First-principles data

* Co(CH₂CHCH₂)(CO)₃(a) → Co(CO)₃(a) + CH₂CHCH₂(a), CoAl(110), Al/Co termination: harmonic transition-state theory on RPBE//rev-vdW-DF2 (remark: the program warned about an electronic state; the reactant is unbound in this method, so this means little) log10(k1/s⁻¹), forward step, T = 200 °C 6.9, log10(k1/s⁻¹), forward step, T = 300 °C 8.1, log10(k1/s⁻¹), forward step, T = 400 °C 9.0
* amorphous indium-zinc oxide (1:2 In:Zn), O atom (of a hydroxyl; neighbours In at 2.09 Å (which has 5 O), In at 2.17 Å (6 O); H at 0.980 Å; 0.98 Å from the defect) at interstitial H (charge +1; as a hydroxyl; nearest metals Zn at 2.3 Å, In at 2.6 Å, In at 2.8 Å, In at 2.9 Å and Zn at 3.2 Å): r2SCAN ΔSCF (remark: a learned potential made the glass; without the cell's charged background, about 0.2 eV higher per unit of positive charge) ΔBE(O 1s) relative to the O mean in the defect-free film 1.37 eV